Computed values

When Mo3TaV2 (Cmmm, no. 65) is calculated with PBEsol, the speed of sound (longitudinal, polycrystalline) is 5.719 km s⁻¹, the polycrystalline transverse sound velocity is 2.735 km s⁻¹ and the elastic-constant Debye temperature TD is 372.7 K.
When NiPd2Sn (P4/mmm) is calculated with PBEsol, the speed of sound (longitudinal, polycrystalline) is 5.015 km s⁻¹, the polycrystalline transverse sound velocity is 2.564 km s⁻¹ and the elastic-constant Debye temperature TD is 349.2 K.
When Sr2ScAlO6 (Fm-3m) is calculated with PET-OMAD-S (machine-learned potential), the speed of sound (longitudinal, polycrystalline) is 6.956 km s⁻¹, the polycrystalline transverse sound velocity is 3.623 km s⁻¹ and the elastic-constant Debye temperature TD is 526.0 K.
When ordered Al0.5Ga0.5As0.25Sb0.75 (Pmm2, no. 25) is calculated with PBEsol, the speed of sound (longitudinal, polycrystalline) is 4.535 km s⁻¹, the polycrystalline transverse sound velocity is 2.582 km s⁻¹ and the elastic-constant Debye temperature TD is 284.0 K.
When half-Heusler HfPbPt is calculated with PET-OMat-S (machine-learned potential), the speed of sound (longitudinal, polycrystalline) is 3.720 km s⁻¹, the polycrystalline transverse sound velocity is 1.967 km s⁻¹ and the elastic-constant Debye temperature TD is 231.5 K.
When AgCaSbSr (F-43m, no. 216) is calculated with PBEsol, the speed of sound (longitudinal, polycrystalline) is 3.759 km s⁻¹, the polycrystalline transverse sound velocity is 2.181 km s⁻¹ and the elastic-constant Debye temperature TD is 237.7 K.
We ran PBEsol on B4HfY (Pmmm, no. 47) and found that its speed of sound (longitudinal, polycrystalline) is 7.764 km s⁻¹, its polycrystalline transverse sound velocity is 5.031 km s⁻¹ and its elastic-constant Debye temperature TD is 745.2 K.
We ran PBEsol on Au3Ca2Si (Pmm2, no. 25) and found that its speed of sound (longitudinal, polycrystalline) is 3.451 km s⁻¹, its polycrystalline transverse sound velocity is 1.796 km s⁻¹ and its elastic-constant Debye temperature TD is 216.5 K.
We ran PBEsol on Cu2Pd5Pt (I4/mmm, no. 139) and found that its speed of sound (longitudinal, polycrystalline) is 4.820 km s⁻¹, its polycrystalline transverse sound velocity is 2.311 km s⁻¹ and its elastic-constant Debye temperature TD is 321.9 K.
When CoCuRuTi (F-43m, no. 216) is calculated with MACE-MPA-0 (machine-learned potential), the speed of sound (longitudinal, polycrystalline) is 5.348 km s⁻¹, the polycrystalline transverse sound velocity is 2.463 km s⁻¹ and the elastic-constant Debye temperature TD is 351.2 K.
We ran MACE-MPA-0 (machine-learned potential) on AlSiTa6 (Pm-3, no. 200) and found that its speed of sound (longitudinal, polycrystalline) is 4.886 km s⁻¹, its polycrystalline transverse sound velocity is 2.644 km s⁻¹ and its elastic-constant Debye temperature TD is 343.5 K.
When Lu3MgN (Pm-3m, no. 221) is calculated with PET-OMAD-S (machine-learned potential), the speed of sound (longitudinal, polycrystalline) is 4.189 km s⁻¹, the polycrystalline transverse sound velocity is 2.454 km s⁻¹ and the elastic-constant Debye temperature TD is 296.8 K.
When ordered Hg0.25Mg0.75Se (P-43m, no. 215) is calculated with PET-OMat-S (machine-learned potential), the speed of sound (longitudinal, polycrystalline) is 3.783 km s⁻¹, the polycrystalline transverse sound velocity is 1.820 km s⁻¹ and the elastic-constant Debye temperature TD is 201.0 K.
When Al3AsSb2 (Imm2, no. 44) is calculated with LDA, the speed of sound (longitudinal, polycrystalline) is 5.072 km s⁻¹, the polycrystalline transverse sound velocity is 2.890 km s⁻¹ and the elastic-constant Debye temperature TD is 321.9 K.
We ran PET-OMAD-S (machine-learned potential) on LiRuSbZr (F-43m, no. 216) and found that its speed of sound (longitudinal, polycrystalline) is 5.167 km s⁻¹, its polycrystalline transverse sound velocity is 2.757 km s⁻¹ and its elastic-constant Debye temperature TD is 362.1 K.
When ordered AgBSe1.5S0.5 (P1, no. 1) is calculated with PBEsol, the speed of sound (longitudinal, polycrystalline) is 2.889 km s⁻¹, the polycrystalline transverse sound velocity is 1.630 km s⁻¹ and the elastic-constant Debye temperature TD is 197.5 K.
When MgZnY4O8 (F-43m) is calculated with HSE06, the speed of sound (longitudinal, polycrystalline) is 6.756 km s⁻¹, the polycrystalline transverse sound velocity is 3.765 km s⁻¹ and the elastic-constant Debye temperature TD is 514.9 K.
We ran PBEsol on W6PtGa (Pm-3) and found that its speed of sound (longitudinal, polycrystalline) is 5.126 km s⁻¹, its polycrystalline transverse sound velocity is 2.748 km s⁻¹ and its elastic-constant Debye temperature TD is 367.7 K.
When In2Lu3YZn2 (P-4m2, no. 115) is calculated with PBEsol, the speed of sound (longitudinal, polycrystalline) is 3.625 km s⁻¹, the polycrystalline transverse sound velocity is 1.983 km s⁻¹ and the elastic-constant Debye temperature TD is 232.9 K.
We ran PET-OMAD-S (machine-learned potential) on Se8Sr6Zr (Fm-3m, no. 225) and found that its speed of sound (longitudinal, polycrystalline) is 4.274 km s⁻¹, its polycrystalline transverse sound velocity is 2.582 km s⁻¹ and its elastic-constant Debye temperature TD is 271.7 K.
When ordered Sr1.5Ca0.5AuSb (P-4m2, no. 115) is calculated with PBEsol, the speed of sound (longitudinal, polycrystalline) is 3.380 km s⁻¹, the polycrystalline transverse sound velocity is 1.923 km s⁻¹ and the elastic-constant Debye temperature TD is 208.8 K.
When TiNb3V2Bi2 (I4mm) is calculated with PBEsol, the speed of sound (longitudinal, polycrystalline) is 4.543 km s⁻¹, the polycrystalline transverse sound velocity is 2.095 km s⁻¹ and the elastic-constant Debye temperature TD is 268.5 K.
When Cs4Ag2TaNbSe8 (F222) is calculated with PBEsol, the speed of sound (longitudinal, polycrystalline) is 2.251 km s⁻¹, the polycrystalline transverse sound velocity is 1.212 km s⁻¹ and the elastic-constant Debye temperature TD is 124.3 K.
When BiS2Se2Tl2Y (P2/m, no. 10) is calculated with PBEsol, the speed of sound (longitudinal, polycrystalline) is 3.346 km s⁻¹, the polycrystalline transverse sound velocity is 1.869 km s⁻¹ and the elastic-constant Debye temperature TD is 206.2 K.